First-principles data

Compound  Symmetry  Case  Functional  Remark  Result
clean TiN(100) with adsorbed CO  -  0.86 intact molecules per nm²  r2SCAN+rVV10  this method missed its lab check; the program warned about an electronic state  Ead (negative values indicate attraction to the surface) -0.94 eV
bond scission of adsorbed CCN that gives C2* and N* on iridium (211)  -  -  harmonic transition-state theory on rev-vdW-DF2  this method missed its lab check on barriers  log10 of the forward rate constant in s⁻¹ at 200 °C -2.6; log10 of the forward rate constant in s⁻¹ at 300 °C 0.0; log10 of the forward rate constant in s⁻¹ at 400 °C 1.9; log₁₀(k_−1/s⁻¹), reverse step, per site with θ = 1 for each reacting adsorbate, T = 300 °C -7.0
tetragonal WSi₂(112) slab with Si termination and a SiH adsorbate layer  -  1.24 nm² of surface per periodic cell  rev-vdW-DF2  at best metastable in rev-vdW-DF2  work function for an areal density of 14.5 adsorbates per nm² 4.40 eV; layer-averaged Bader charge of the adsorbates at a surface density of 14.5 nm⁻² -0.05 e
amorphous 2:1:1 indium-gallium-zinc oxide  -  O atom (neighbours Ga at 1.89 Å (which has 4 O), In at 2.11 Å (6 O), Zn at 2.14 Å (4 O), In at 2.25 Å (6 O); 3.95 Å from the defect) at an O vacancy (charge +2; the missing O was bonded to 2 In, 1 Ga and 1 Zn; nearest metals Zn at 2.2 Å, Ga at 2.4 Å, In at 2.4 Å, In at 2.6 Å and Zn at 3.5 Å)  HSE06 on r2SCAN geometries  such values missed their lab check; a learned potential made the glass  ¹⁷O C_Q -2.58 MHz; η (EFG) 0.79
Si0.5Ge0.5(100)-(2×1), with one H on each dimer atom  -  etch step (*Ge)(*GeH)(*Si)SiH + HF(g) → (*GeH)(*Si)SiHF + *GeH (HF breaking the Si-Ge back bond), at the Si that starts bonded to H at 1.49, Si at 2.36, Ge at 2.40 and Ge at 2.45 Å, whose 2.40 Å bond breaks, 1.22 nm² cell  HSE06-D3(BJ)//r2SCAN+rVV10  its k-points omit Γ, so the gap may be too wide; one random arrangement of the alloy  calculated thin-slab energy gap before the reaction step, taking surface states into account 2.07 eV; slab HOMO energy vs. vacuum before the reaction step -5.26 eV; energy of the lowest unoccupied state of the initial slab, referenced to vacuum -3.19 eV; calculated Eg of the thin slab at the TS, surface states included 2.01 eV; calculated post-reaction thin-slab bandgap (products adsorbed, surface states included) 2.16 eV
(La, Ga) co-substituted perovskite CaTiO₃ (1 La on Ca sites and 1 Ga on Ti sites per 8 formula units)  -  one special quasirandom structure, stress-free geometry, space group P1, pseudocubic a ≤ b ≤ c, mechanically clamped single domain at 0 K  r2SCAN+rVV10 with PBEsol's Born charges and ε∞  this method missed its lab check; the cell is polar, so this may be a frozen ferroelectric's response; r2SCAN+rVV10 overestimates undoped CaTiO3's permittivity  b-axis large-signal dielectric constant κ for a ±1 MV/cm field swing 126; induced polarization along b at 1 MV/cm (stiffer sense) 9.87 μC/cm²; energy storage density at 1 MV/cm along b, in the stiffer direction 4.14 J/cm³; change in polarization on applying 1 MV/cm along the softer of the ±b directions 12.30 μC/cm²; volumetric capacitive energy density at 1 MV cm⁻¹ along b, for the field sign giving the larger induced polarization 4.62 J/cm³
freestanding HfO₂ membrane with (111) faces and 3 cation layers, derived from the cubic Fm-3m polymorph  -  unpassivated, symmetry enforced  LDA on r2SCAN+rVV10 geometries  not checked against measurements; keeps its phase only while its symmetry is held  surface energy γ (mean of both faces) 1.31 J/m^2; E − E(bulk monoclinic P21/c) 763.6 meV per cation; absolute value of the vacuum-level discontinuity across the film 0.00 eV
(100) slab in vacuum with 6 cation layers cleaved from bulk θ-Al₂O₃ (space group C2/m)  -  indexed on a 11.8 × 2.9 × 5.6 Å cell, 2×1 cell, with 2 × (O replaced by 2 F) on each face per 33 Å² cell  r2SCAN+rVV10  not checked against measurements  in-plane surface stress τ in the direction of the 5.81 Å cell vector (positive in tension) -3.37 N/m; transverse surface stress (90° to the 5.81 Å cell axis, tensile > 0) -6.35 N/m; magnitude of the surface shear stress along the 5.81 Å cell edge 0.01 N/m
beryllium-doped ZnO, hexagonal BN-like polymorph with planarity enforced, 25% cation-site doping  -  cell and ions relaxed to zero stress, single Zn₃₆Be₁₂O₄₈ SQS cell  PBEsol  not checked against measurements  a 3.212 Å; lattice parameter c 4.656 Å
COH(ads) → CO(ads) + H(ads) on Si-terminated IrSi(011) (axes b < a < c)  -  -  harmonic transition-state theory on rev-vdW-DF2  this method missed its lab check on barriers  log10 of the forward rate constant in s⁻¹ at 200 °C 8.1; log10 of the forward rate constant in s⁻¹ at 300 °C 9.0; log10 of the forward rate constant in s⁻¹ at 400 °C 9.5; log₁₀(k_−1/s⁻¹), reverse step, per site with θ = 1 for each reacting adsorbate, T = 300 °C -1.5
diffusion of Bi along the fcc Cu Σ5 (310)[001] symmetric tilt GB  -  -  r2SCAN  this method missed its lab check; may depend on the cell's width  total activation energy for diffusion along [001] 1.56 eV; total activation energy for diffusion along [13̄0] 1.74 eV; activation energy in the easiest direction minus the bulk value 0.10 eV; activation energy in the easiest direction minus the bulk value, plus the segregation energy -1.56 eV
α-gallium oxide  R3̄c, #167  Hf incorporated on the Ga sublattice (Hf_Ga), charge state +1  r2SCAN  -  Hf off-site displacement Δr 0.02 Å